r2SCAN run on ordered Rb2Se0.5Te0.5 (space group R-3m, no. 166), under biaxial strain of -3.6% in the (11-20) plane, other dimensions fixed finished: energy relative to the unstrained cell = 13.12 meV/atom, mean in-plane stress, positive in tension = -1.320 GPa